Simulation summary

1. IrAl₃ [P6₃/mmc], freestanding (112̄0) thin film (t = 1.49 nm), number of atomic layers: 7, T: 300 K, transport axis: [11̄00]: PBEsol on rescaled r2SCAN geometries (remark: not checked against measurements) ballistic conductance per width (Fermi level shifted by -0.2 eV) 6.20 G₀/nm, ballistic conductance per width (Fermi level shifted by -0.1 eV) 6.53 G₀/nm, ballistic conductance per width (Fermi level shifted by +0.1 eV) 6.73 G₀/nm, ballistic conductance per width (Fermi level shifted by +0.2 eV) 6.25 G₀/nm
2. Al₃Pt₂ [P3̄m1], freestanding (0001) thin film (t = 1.04 nm), 10-atomic-layer slab, both surfaces Al-terminated, unrelaxed spacing of 0.97 Å to the subsurface Pt layer, T = 300 K, transport along [11̄00]: PBEsol + non-self-consistent spin-orbit coupling on rescaled r2SCAN geometries (remark: not checked against measurements) ballistic conductance per width 5.93 G₀/nm, ballistic conductance per cross-sectional area 0.443 ×10¹⁵ S/m², ratio to the bulk's ballistic conductance per area 0.934, ratio to the bulk's conductivity (at the same constant relaxation time) 0.937
3. Al₃Pd₂ [P3̄m1], freestanding (0001) thin film (t = 0.52 nm), 5-atomic-layer slab, both surfaces Al-terminated, unrelaxed spacing of 1.02 Å to the subsurface Pd layer, T = 300 K, transport along [11̄00]: PBEsol + non-self-consistent spin-orbit coupling on rescaled r2SCAN geometries (remark: not checked against measurements) ballistic conductance per width 4.67 G₀/nm, ballistic conductance per cross-sectional area 0.703 ×10¹⁵ S/m², ratio to the bulk's ballistic conductance per area 1.24, ratio to the bulk's conductivity (at the same constant relaxation time) 1.26
4. HfN [Fm3̄m], freestanding (110) thin film (t = 1.75 nm), number of atomic layers: 11, T: 300 K, transport axis: [001]: RPBE on rescaled r2SCAN geometries (remark: not checked against measurements) ballistic conductance per width (Fermi level shifted by -0.2 eV) 17.4 G₀/nm, ballistic conductance per width (Fermi level shifted by -0.1 eV) 18.1 G₀/nm, ballistic conductance per width (Fermi level shifted by +0.1 eV) 19.4 G₀/nm, ballistic conductance per width (Fermi level shifted by +0.2 eV) 20.2 G₀/nm
5. PdSi [Pnma], freestanding (010) thin film (t = 1.21 nm), number of atomic layers: 7, T: 300 K, transport axis: [100]: r2SCAN (remark: not checked against measurements) ballistic conductance per width (Fermi level shifted by -0.2 eV) 6.91 G₀/nm, ballistic conductance per width (Fermi level shifted by -0.1 eV) 8.25 G₀/nm, ballistic conductance per width (Fermi level shifted by +0.1 eV) 7.98 G₀/nm, ballistic conductance per width (Fermi level shifted by +0.2 eV) 7.92 G₀/nm
6. TaP [I41md], free-standing 2.85 nm thick (001) film, 20 atomic layers, unlike faces with the top one Ta-terminated, 300 K, current along the less conductive in-plane <100> axis: PBEsol + non-self-consistent spin-orbit coupling on rescaled r2SCAN geometries (remark: not checked against measurements; functionals differ widely on its moments) ballistic conductance per width (Fermi level shifted by -0.2 eV) 12.6 G₀/nm, ballistic conductance per width (Fermi level shifted by -0.1 eV) 10.5 G₀/nm, ballistic conductance per width (Fermi level shifted by +0.1 eV) 7.31 G₀/nm, ballistic conductance per width (Fermi level shifted by +0.2 eV) 6.08 G₀/nm
7. AlOs [Pm3̄m], freestanding (110) thin film (t = 1.91 nm), number of atomic layers: 9, T: 300 K, transport axis: [001]: RPBE on rescaled r2SCAN geometries (remark: not checked against measurements) ballistic conductance per width 27.5 G₀/nm, ballistic conductance per cross-sectional area 1.11 ×10¹⁵ S/m², ratio to the bulk's ballistic conductance per area 0.897, ratio to the bulk's conductivity (at the same constant relaxation time) 0.700
8. Al₃Cu₂ [P3̄m1], freestanding (0001) thin film (t = 2 nm), 20-atomic-layer slab, both surfaces Al-terminated, unrelaxed spacing of 0.95 Å to the subsurface Cu layer, T = 300 K, transport along [11̄00]: PBEsol on rescaled r2SCAN geometries (remark: not checked against measurements; run without spin, though it may be magnetic) ballistic conductance per width (Fermi level shifted by -0.2 eV) 15.7 G₀/nm, ballistic conductance per width (Fermi level shifted by -0.1 eV) 15.6 G₀/nm, ballistic conductance per width (Fermi level shifted by +0.1 eV) 15.7 G₀/nm, ballistic conductance per width (Fermi level shifted by +0.2 eV) 15.1 G₀/nm
9. Pt₂Si [I4/mmm], freestanding (001) thin film (t = 3.08 nm), 21 atomic planes, both outermost planes Si, [110] transport at 300 K: PBEsol + non-self-consistent spin-orbit coupling on rescaled r2SCAN geometries (remark: not checked against measurements) ballistic conductance per width (Fermi level shifted by -0.2 eV) 15.4 G₀/nm, ballistic conductance per width (Fermi level shifted by -0.1 eV) 15.9 G₀/nm, ballistic conductance per width (Fermi level shifted by +0.1 eV) 13.7 G₀/nm, ballistic conductance per width (Fermi level shifted by +0.2 eV) 14.3 G₀/nm
10. W₂N [I4₁/amd], freestanding (101) thin film (t = 1.13 nm), 18-atomic-layer slab, W-terminated on both sides, each cut 0.94 Å above the next N/W layer, transport along [11̄1̄] at 300 K: RPBE on rescaled r2SCAN geometries (remark: not checked against measurements; functionals differ widely on its moments) ballistic conductance per width 6.10 G₀/nm, ballistic conductance per cross-sectional area 0.414 ×10¹⁵ S/m², ratio to the bulk's ballistic conductance per area 0.507, ratio to the bulk's conductivity (at the same constant relaxation time) 0.263, share of the ballistic conductance in the majority spin channel 50 %
11. Al3Zr [I4/mmm], free-standing 1.27 nm thick (110) film, D023 structure, 9 atomic layers, both faces Al-terminated, 300 K, current along [1-10]: PBEsol on rescaled r2SCAN geometries (remark: not checked against measurements) ballistic conductance per width 4.19 G₀/nm, ballistic conductance per cross-sectional area 0.256 ×10¹⁵ S/m², ratio to the bulk's ballistic conductance per area 0.589, ratio to the bulk's conductivity (at the same constant relaxation time) 0.336
12. WC [P6̄m2], freestanding (0001) thin film (t = 0.71 nm), 5 atomic layers thick, W-terminated top and bottom, top side covered with 6.8 ordered N adatoms per nm², current in the [11̄00] direction at 300 K: RPBE on rescaled r2SCAN geometries (remark: not checked against measurements) ballistic conductance per width 5.98 G₀/nm, ballistic conductance per cross-sectional area 0.648 ×10¹⁵ S/m², ratio to the bulk's ballistic conductance per area 2.36, ratio to the bulk's conductivity (at the same constant relaxation time) 2.08, ratio to the clean film's ballistic conductance (along the same crystal direction) 1.16